Simulation summary

At the vdW-DF level, a neutral vacancy on the Y sublattice (V(Y)) (next to 2 Pt and 14 Zn) in Pt₂Y₃Zn₉ (space group #12) (periodic cell with 28 atoms) shows a mean density of states in a window of roughly ±0.4 eV centred on EF of 0.471 states/eV per atom.

According to r²SCAN, neutral interstitial Zr (Zrᵢ) in CuF₁₁NaZr₂ (space group #2) (periodic cell with 30 atoms) has a total spin magnetic moment of the cell of 0.000 μ_B and a maximum local spin moment of 0.000 μ_B.

According to HSEsol, CsRbSbTl(010) surface (space group #44) (9.3 Å thick film) has a calculated lowest direct bandgap of 0.532 eV.

According to r²SCAN, AlAuHf (space group #187) has a mean density of states in a window of roughly ±0.2 eV centred on EF of 0.434 states/eV per atom and an average Fermi velocity of 5.626 10⁵ m/s.

At the rMS-RPBEl level, neutral H at an interstitial site (Hᵢ) in O₁₂W₄Y (space group #139) (supercell size: 34 atoms, reference: pure elements) (remark: doubtful: it includes the strain energy of another functional's geometry) shows a formation enthalpy of 3.6 eV.

At the Stillinger-Weber (force field) level, ZnCdHg4S2Se4 (space group Cm) shows a S-wave velocity of the polycrystalline material of 1.835 km/s and a Debye temperature from elastic wave velocities of 206.3 K.

At the HISS level, CaSe₃Sn₂(010) surface (space group #12) (12.7 Å thick film) shows a calculated E_gap of 1.0 eV.

At the r²SCAN level, substitutional Co on the Cu site (Co(Cu)) (site 4 of 5) in Cu₅Pt₆ (space group #1) (substitution level 1/15) shows a mean density of states in a window of roughly ±0.4 eV centred on EF of 0.688 states/eV per atom, an electron spin polarization in an energy window around EF of -5.69 %, a total spin magnetic moment of the cell of 3.086 μ_B and a maximum local spin moment of 2.265 μ_B.

According to HSE, Co₄Nb₅PtRu₂ (space group #44) has a calculated E_gap of 0.0 eV.

According to r2SCAN+SOC, Au₅Cu₂(001) surface (space group #15) (3.6 Å thick film) has a vacuum work function of 4.8 eV.

According to HSE, ordered Cd₀.₆Zn₀.₄Se₀.₂Te₀.₈(100) surface (space group #119) (4.4 Å thick film) has a calculated E_gap of 2.4 eV.

At the r2SCAN+D4 level, AlO₃Si (space group #162) shows a calculated E_gap of 5.9 eV.

At the MS1 level, the (100) surface of ThRuSi3 (space group I4mm) (4.2 Å film) shows a mean density of states in a window of roughly ±0.2 eV centred on EF of 0.580 states/eV per atom.

According to GGA-PBEsol, a neutral Sb vacancy in Ti6CSb2 (space group P-62m) (27-atom cell, from the pure elements) has a formation enthalpy of 3.5 eV.

At the r²SCAN level, Cu₃Sn(101̄0) surface (space group #194) (9.5 Å thick film) shows a vacuum work function of 4.4 eV.

According to r²SCAN, ordered In₀.₅Ga₀.₅P₀.₅Sb₀.₅(010) surface (space group #8) (8.5 Å thick film) has an average nearest-neighbor distance of 2.477 Å, a z_max − z_min of the slab's atomic positions of 7.562 Å and a separation of the closest pair of atoms of 2.324 Å.

According to AM05, a neutral vacancy on the O sublattice (V(O)) (site 3 of 5) in AgCr₂H₄O₁₀Sc (space group #2) (periodic cell with 36 atoms) has a calculated largest energy gap near the Fermi level of 1.048 eV and a calculated electronic gap between occupied and empty levels of 0.140 eV.

At the HSE level, a neutral vacancy on the Pt sublattice (V(Pt)) (5-fold site) in Ca₂PdPt₃Si₄ (space group #21) (supercell size: 30 atoms, reference: pure elements) (remark: doubtful: it includes the strain energy of another functional's geometry) shows a formation enthalpy of 3.5 eV.

At the HSE level, Au₆Cu₅In(001) surface (space group #10) (19.9 Å thick film) (remark: doubtful: the differences between the cells may be largely numerical noise or rounding) shows a vacuum work function of 4.9 eV.

At the HSEsol level, the (11-20) surface of CaLaNi4Ge2 (space group P-6m2) (10.2 Å film) shows a vacuum work function of 3.6 eV.

According to r2SCAN+SOC, AlIrLiNb (space group #216) (remark: doubtful: the gap is so narrow that the bands may be inverted) has a CBM effective mass of 0.26 m₀.

At the SCAN+rVV10 level, a (110)-oriented film of AlCa₃Mg₂ (with a thickness of about 11 Å) shows a mean density of states in a window of roughly ±0.2 eV centred on EF of 0.774 states/eV per atom.

According to LAK, a freestanding sheet of Cu₂MoSe₄ (space group #111) (2-layer-thick film) has an electron affinity of 4.3 eV.

At the BEEF-vdW level, substitutional In on the Ga site (In(Ga)) in GaRh₉W₂ (space group #123) (substitution level 1/4) (remark: doubtful: it includes the strain energy of another functional's geometry) shows a substitutional energy of 0.6 eV.

According to DFT-LDA, Sn2Ge2SeS5 (space group P21) (remark: doubtful: it includes the strain energy of another functional's geometry) has an E_mix (ref. SnGeSe₃ and SnGeS₃, both P21/c) of 6.932 meV per atom.

According to r2SCAN+rVV10, F₈Fe₂Hf(110) surface (space group #121) (7.0 Å thick film) has a total magnetic moment per atom of 0.7 Bohr magnetons per atom.

According to DFT-LDA, Al₃Cu₇(110) surface (space group #12) (10.7 Å thick film) has a mean density of states in a window of roughly ±0.2 eV centred on EF of 0.326 states/eV per atom.

According to MACE-MPA-0 (machine-learned potential), Rb2In3 (space group I4/mmm) has a volume of 39 Å³/atom.

According to GGA-PBEsol, substitutional Pb on the Sb site (Pb(Sb)) (site 2 of 3) in AuLa₂Pd₃Sb₄ (space group #21) (substitution level 1/12) has a substitutional energy of 0.6 eV.

At the r²SCAN level, Ge₃LaPt (space group #107) shows a mean density of states in a window of roughly ±0.4 eV centred on EF of 0.267 states/eV per atom.

According to r2SCAN+D3(BJ)-ATM, CLiNS(010) surface (space group #62) (9.1 Å thick film) has an electron affinity of 2.1 eV.

At the HSE level, substitutional B on the C site (B(C)) (next to 3 Hf and 3 Ti) in ordered Hf₀.₅Ti₁.₅CSe (space group #156) (substitution level 1/8) (remark: doubtful: it includes the strain energy of another functional's geometry) shows a substitutional energy of 0.5 eV.